Compound & Symmetry & Case & Method & Remark & Result \\
\hline
a free-standing (100) film of 6 cation layers cut from body-centred tetragonal (P42/mnm) ZnO & - & indexed on a 5.5 × 5.5 × 3.3 Å cell, 2×1 cell, with 2 H2O taken up on each face per 36 Å² cell & r2SCAN+rVV10 & not checked against measurements & surface excess stress parallel to the cell edge of length 6.51 Å (positive values indicate tension) 0.94 N/m; surface stress ⊥ 6.51 Å cell edge (+ tensile, − compressive) 2.65 N/m; shear surface stress along the 6.51 Å cell edge (absolute value) 0.00 N/m \\
grain-boundary diffusion of O along the (10$\bar{1}$2)[1$\bar{2}$10] symmetric tilt boundary of hcp Ti & - & - & DFT-r2SCAN & this method missed its lab check; the host has moments that may be an artifact & energy of substitutional O relative to the lowest-energy O configuration there 2.07 eV \\
an extra Ta atom in amorphous Ru72B28 & - & relaxed from the largest voids, mean over sites & PBEsol on r2SCAN geometries & not checked against measurements; a learned potential made the glass; other atoms move most in some hops; some hops end in hardly any well & E$_{sol}$ at the saddle point of the easiest hop, referenced to bulk Ta 2.15 eV \\
amorphous 2:3:1 indium-gallium-zinc oxide & - & O atom (bonded to 4 In; 2.39 Å from the defect) at interstitial H (charge -1; as H on metal; nearest metals In at 1.9 Å, In at 2.0 Å, Ga at 2.7 Å, In at 3.1 Å and Zn at 3.2 Å) & HSE06 on r2SCAN geometries & such values missed their lab check; a learned potential made the glass; usually not the lowest form at this charge; includes a lasting rearrangement of the glass & ¹⁷O QCC (C_Q) -2.07 MHz \\
Be and Sn co-doped wurtzite GaN (12.5% and 12.5% of cation sites, respectively) & - & σ = 0, Ga$_{36}$Be$_{6}$Sn$_{6}$N$_{48}$ SQS (one configuration), lowest path found for P reversal of 48 f.u., no constraint on the path & HSE06 on r2SCAN+rVV10 geometries & not checked against measurements & energy barrier for polarization reversal 100.6 meV per formula unit \\
reaction ZrF$_{3}$* → ZrF$_{2}$* + F* on Al-terminated D023-ZrAl$_{3}$(110) & - & - & harmonic transition-state theory on optB88-vdW//rev-vdW-DF2 & the same calculation in rev-vdW-DF2 missed its lab check on barriers & base-10 logarithm of the forward reaction rate constant in s⁻¹ at 200 °C 5.8; base-10 logarithm of the forward reaction rate constant in s⁻¹ at 300 °C 7.1; base-10 logarithm of the forward reaction rate constant in s⁻¹ at 400 °C 8.0; log10 of the reverse rate constant in s⁻¹ at 300 °C, per site at unit coverages 6.9 \\
Ta & Im$\bar{3}$m & Ni replacing Ta at a ⟨100⟩ dislocation of edge character, b = ⟨100⟩, line direction ⟨011⟩, slip plane (011), defect spacing of 9.3 Å along the line & DFT-PBEsol & - & shortest interatomic distance to Ni in the bulk crystal 2.79 Å; net charge on the nickel atom from Löwdin population analysis, in the bulk 0.50 e \\
β-Si$_{3}$N$_{4}$(0001) with respective NH$_{2}$ and NH surface densities of 6.0 and 6.0 nm⁻² & - & reaction N-SiH(NMe2)2* + NH2 → N-SiH(NMe2)(NMeCH2)* + NH3 (hydrogen abstraction by a radical; following N-H* + SiH(NMe2)3 → N-SiH(NMe2)2* + HNMe2; the grafted Si is bonded to one NH of the surface), 1.50 nm² supercell & rev-vdW-DF2//r2SCAN+rVV10 & not checked against measurements & reaction energy with reactants and products at infinite separation -0.84 eV; net energy change for adsorption plus surface reaction, starting from separated reactants and excluding product desorption -1.03 eV; volatile by-product desorption energy 0.18 eV \\
wurtzite AlN & P63mc & Ga on Al's site next to Ge on Al's site, charge 0, spin 1/2, about Cs symmetry, nucleus: N with 4 Al at 1.88 to 1.89 Å, 4.8 Å from the atom with the most spin & DFT-HSE06 & this charge is never the stable one; rough, as it's sensitive to the k-mesh & principal component of A(¹⁴N) with the smallest absolute value 8.38 MHz; ¹⁴N A-tensor eigenvalue of intermediate magnitude 8.41 MHz; ¹⁴N HFC tensor principal value of greatest magnitude 9.35 MHz; core polarisation term of the ¹⁴N isotropic HFCC -0.10 MHz \\
2H-stacked MoSe$_{2}$ (P63/mmc) in which antimony substitutes for 1% of the selenium atoms (impurity density 3.2×10²⁰ cm⁻³) & - & bulk layered host at its undoped r2SCAN+rVV10 lattice constants, regularly spaced neutral dopants, without spin-orbit effects & TASK on r2SCAN+rVV10 geometries & the same calculation in HSE06 missed its lab check & rigid-band optical effective mass of the undoped host along the c axis at the same hole density 1.13 m0; conductivity effective mass perpendicular to c for the undoped host with rigid bands at the same hole concentration 0.826 m0 \\
H elimination from AlH$_{3}$(N(CH$_{3}$)$_{3}$)* on Mo(110) precovered by 10.7 F/nm², yielding AlH$_{2}$(N(CH$_{3}$)$_{3}$)* + H* & - & surface cell area 1.12 nm² & harmonic transition-state theory on optB88-vdW//rev-vdW-DF2 & the same calculation in rev-vdW-DF2 missed its lab check on clean surfaces' barriers; the layer has a lower arrangement that the search missed; the layer rearranges into a higher form than its reference, and a lower one may exist; may be too fast, as any rise to the separated fragments isn't counted & log10 of the reactive sticking probability at 300 °C, assuming no blocking by the layer 0.0 \\
Ge–O bond cleavage in GeH$_{2}$(SiH$_{3}$)-OH (a cluster model of SiGe) by F⁻ in aqueous solution & - & associative pathway, 3 additional explicit waters, etchant concentration 1 mol/L & ωB97M-V/SMD//B3LYP-D4 & this method missed its lab check & G(adduct intermediate) − G(separated reactants) at 25 °C 43.3 kJ mol⁻¹; ΔG of the product complex vs. separated reactants (25 °C) 81.9 kJ mol⁻¹ \\
H_O-doped TiO$_{2}$ anatase (I41/amd) at 1.56% O-site occupancy (9.1×10^20 cm^-3) & - & periodic dopants in charge state q = 0, undoped lattice parameters from r2SCAN, w/o SOC & DFT-r2SCAN & not checked against measurements & E$_{F}$ − E$_{CBM}$ 0.302 eV \\
gas-phase abstraction Ti(CH3CH(CH3)O)4 + OH → Ti(CH3CH(CH2)O)(CH3CH(CH3)O)3 + H2O & - & - & transition-state theory with Eckart tunneling on PBE0-D3(BJ)//ωB97X-D3(BJ) & not checked against measurements; overstated, as the saddle lies below the reactants & log₁₀ of the second-order rate constant (cm³ molecule⁻¹ s⁻¹) in the infinite-pressure limit at 100 °C -9.6; log₁₀ of the second-order rate constant (cm³ molecule⁻¹ s⁻¹) in the infinite-pressure limit at 200 °C -10.3; log₁₀ of the second-order rate constant (cm³ molecule⁻¹ s⁻¹) in the infinite-pressure limit at 300 °C -10.8; log₁₀ of the second-order rate constant (cm³ molecule⁻¹ s⁻¹) in the infinite-pressure limit at 400 °C -11.1 \\
aqueous cleavage of the Si-N bond of SiCl(OH)2-NHSiH3 (a cluster model of nitride with leftover Cl) by HF2⁻ with NH4⁺ & - & explicit solvation by 3 extra waters, 1 molar etchant in preassociated form, associative channel & ωB97M-V/C-PCM//B3LYP-D4 & this method missed its lab check; the change with temperature is unreliable; ωB97M-V's Si-N barriers are far below those from measured etch rates & log10 of the reaction rate per bond in 1/s from the Eyring equation at 80 °C with the preassociated etchant complex at 1 M 5.6 \\
H$_{3}$PO$_{4}$-mediated splitting of the Hf–O bond in the Hf(OSiH$_{3}$)$_{2}$(OH)-OSiH$_{3}$ cluster model of hafnium silicate in aqueous media & - & 3 extra explicit H2O, [etchant] = 1 M, incoming ligand coordinates to the metal first & LC-ωPBE-D3(BJ)/SMD//B3LYP-D4 & this method missed its lab check; includes the metal's uptake of water; the metal may hold too few waters; forms with a further bridge, which can be much lower, were left out & ΔG(separated reactants → reactant complex) at 25 °C -61.9 kJ mol⁻¹; activation free energy from the separated reactants to the first transition state (Hf–O bond formation) at 25 °C -20.3 kJ mol⁻¹; Gibbs free energy of the first intermediate (bond intact, new non-water ligand on the metal) relative to the separated reactants at 25 °C -88.3 kJ mol⁻¹; Gibbs free energy of TS2 (2 H transfers) relative to the separated reactants at 25 °C -65.7 kJ mol⁻¹; ΔG of the second intermediate vs. separated reactants (bond intact, new ligand other than H2O on the metal, 25 °C) -71.0 kJ mol⁻¹; ΔG‡ for Hf-O bond cleavage via TS3 measured from the separated reactants at 25 °C -29.2 kJ mol⁻¹ \\